At the DFT-PBEsol level, the (110) surface of CoNiB in Fmmm (7.1 Å film) shows a magnetization M of 0.32 Bohr magnetons per atom.
According to DFT-PBE, Co2 Rh1(10-10) in P-3m1 (9.0-Å-thick slab) has a magnetization M of 1.38 Bohr magnetons per atom.